First-principles data

Within r2SCAN, Ca3BeO (space group Pm-3m) is found to have an enthalpy of formation of -1.07 eV per atom.

Within r2SCAN, Cu3TeSe2 (space group Imm2, No. 44) is found to have a bulk modulus B0 of 72 GPa.

Sr4Sb2Te (space group I-42d, No. 122) was studied in r²SCAN+rVV10, where its average volume per atom equals 35.1 Å³/atom.

CaLaAgSeS2 (space group Pnma, No. 62) was studied in r2SCAN, where its enthalpy of formation equals -1.83 eV per atom.

The (221) face of AgIn (space group Pm-3m, No. 221) was studied in r²SCAN+rVV10 (remark: perhaps lowered by a distortion), where its specific surface energy equals 0.54 J/m^2.

Within Boltzmann equation in r²SCAN+rVV10, GaSi2Se (space group P-3m1, No. 164) (temperature: 300) is found to have an average κL at 300 K (BTE, r2SCAN) of 24.56 W m⁻¹ K⁻¹, a κ_lat along the lowest-conductivity axis (T = 300 K, BTE, r²SCAN) of 1.22 W m⁻¹ K⁻¹, a lattice thermal conductivity anisotropy κ_max/κ_min at 300 K (dispersion-corrected r2SCAN) of 29.7, a mean relative phonon linewidth at 300 K (dispersion-corrected r2SCAN) of 0.5 % and a Wigner coherence term as a fraction of the total lattice thermal conductivity at 300 K (r2SCAN, Boltzmann transport) of 0.41 %.

Sc7Ni2Ga (space group Cmc21, No. 36) was studied in r2SCAN, where its crystallographic density Dx equals 4.02 g/cc, its energy above the convex hull of competing phases equals 78 meV atom⁻¹, its E_coh equals 4.35 eV per atom and its electronic density of states at the Fermi level N(EF) equals 0.97 per eV per atom.

The (121) surface of V4NiB4 (space group Immm) was studied in r2SCAN, where its specific surface energy equals 3.15 J/m^2.

Within r2SCAN, Ge31Si (space group P3m1) is found to have an average volume per atom of 22.7 Å³/atom.

Nb4NiGe (space group I422, No. 97) was studied in r2SCAN, where its bulk modulus B0 equals 197 GPa.

Within r2SCAN, Mo2SiP (space group P-6m2, No. 187) (spin-orbit: if heavy) is found to have a r2SCAN electron-phonon resistivity at 300 K in the lowest-resistivity direction, including any SOC correction of 16.38 uOhm cm, a r2SCAN electrical resistivity anisotropy ratio (max/min, including any SOC correction) of 1.15, a r2SCAN Ziman electron-phonon resistivity at 77 K, SOC-corrected where applicable of 1.56 uOhm cm, a relative increase in electron-phonon resistivity with temperature at 300 K in r²SCAN (spin-orbit correction included, if any) of 0.411 % per K, an electron Drude lifetime τD at T = 300 K from r2SCAN, with spin–orbit correction if any of 13.7 fs and an unscreened plasma frequency (r2SCAN, spin-orbit corrected where applicable) of 4.46 eV.

Ca2CdO2Cl2 (space group C2/m, No. 12) was studied in HSE06, with r²SCAN's spin-orbit correction, where its calculated absorber energy bandgap (Eg) in the photodiode equals 4.86 eV.

Within r2SCAN, NaBeB3O6 (space group Pna21, No. 33) is found to have a calculated VBM–CBM gap of 6.06 eV.

Within r2SCAN, Li2Rh3Si5 (space group Ibam) is found to have an enthalpy of formation of -0.59 eV per atom.

Within r2SCAN, ScNiAl2 (space group Cmcm, No. 63) is found to have a shear modulus μ of 73 GPa and a Young's modulus of 180 GPa.

Within r²SCAN+rVV10, K4CuIn5Se10 (space group I-4, No. 82) is found to have a net spin moment of 0.00 μB/atom.

palladium diselenide (space group C2/c, No. 15) was studied in r2SCAN, where its shear modulus μ equals 31 GPa and its Young's modulus equals 79 GPa.

Ba3GaN3 (space group Pnma, No. 62) (temperature: 300) was studied in r2SCAN, where its maximum directional lattice thermal conductivity at 300 K from the Boltzmann transport equation with r2SCAN equals 1.78 W m⁻¹ K⁻¹, its Tr(κL)/3 of the isotopically pure material at 300 K (BTE, r2SCAN functional) equals 1.37 W m⁻¹ K⁻¹, its four-phonon contribution to the total scattering rate of heat-carrying phonons at 300 K (BTE, r2SCAN) equals 6.5 %, its phonon MFP at 50% of cumulative κL at 300 K from the Boltzmann transport equation with r2SCAN equals 16.8 nm, its κL along a at 300 K (BTE, r2SCAN) equals 1.34 W m⁻¹ K⁻¹ and its lattice thermal conductivity along the b axis at 300 K (BTE, r2SCAN) equals 1.78 W m⁻¹ K⁻¹.

In2Te3 (space group Cm) (carriers: both) was studied in HSE06 with spin-orbit coupling where it matters, over all directions, where its me* equals 0.38 m₀. When In2Te3 (α, F-43m) is measured, the electron mass is 0.7 m_e (density-of-states).

Within HSE06, ScNb3O6 (space group R-3c, No. 167) is found to have an average volume per atom of 11.8 Å³/atom.

The (10-14) surface of calcite-type FeBO3 (space group R-3c) was studied in r²SCAN+U, where its ionization potential (IP) equals 7.28 eV.

Within r²SCAN+D4, the (100) surface of GeClF (space group Pnma) is found to have a specific surface energy of 0.24 J/m^2.

stannite-type Ag2ZnGeS4 was studied in r2SCAN, where its electron density-of-states effective mass equals 0.19 m₀, its m*_DOS,h equals 2.13 m₀, its minimum energy separation to the next conduction band for states near the CBM equals 1.89 eV, its electron effective mass in the lightest direction equals 0.18 m₀, its electron effective mass in the heaviest direction equals 0.24 m₀ and its abs(Ec↑ − Ec↓) equals 0.00 eV.

K2MgS2 (space group Ibam, No. 72) was studied in HSE06, where its average volume per atom equals 27.8 Å³/atom.

Within r²SCAN+rVV10, MgGa2Te2Se2 (space group C2, No. 5) is found to have a net spin moment of 0.00 μB/atom.

Within r2SCAN, the (111) face of Cs4VSe4 (space group P-421c, No. 114) is found to have a specific surface energy of 0.19 J/m^2.

Cu3O (space group P42/nnm, No. 134) was studied in HSE06, where its calculated VBM–CBM gap equals 0.95 eV.

VWO5 (space group Pnma, No. 62) was studied in r²SCAN+U, where its enthalpy of formation equals -2.24 eV per atom.

Within phonons alone in r²SCAN, at 300 K, ZrNbC2 (space group R-3m, No. 166) (spin-orbit: if heavy) is found to have a phonon contribution to the electrical resistivity at 300 K of 22.47 uOhm cm and an electron MFP at 300 K (r²SCAN, incl. SOC correction if any) of 5.1 nm. In experiments on Zr0.5Nb0.5C (alloy, Fm-3m), the resistivity is 68 μΩ cm (before irradiation).

Within r2SCAN, LuTaB4 (space group P6/mmm, No. 191) is found to have a root mean square Fermi velocity of 7.75 10⁵ m/s.

Within r²SCAN+rVV10, the (10-10) face of trifluorochlorosilane (space group R3m, No. 160) is found to have a specific surface energy of 0.09 J/m^2.

magnesium indium selenide (space group R-3m, No. 166) was studied in HSE06+D3, where its average volume per atom equals 26.1 Å³/atom.